Calculated properties

AlMo3V4 (No. 229); r2SCAN; mean atomic volume 14.3 Å3/atom
Cs3Cu4O32RbS8 (No. 2); r2SCAN+U; mean atomic volume 14.6 Å3/atom